DFT results

We ran r2SCAN on the (100) surface of Ti$_4$CO$_5$ (C2/m) (slab: large) and found that its ΔE_H* (r2SCAN) is 0.055 eV.
We ran r2SCAN+rVV10 on stibioclaudetite (SbAsO$_3$) and found that its net spin moment is 0.00 μB/atom.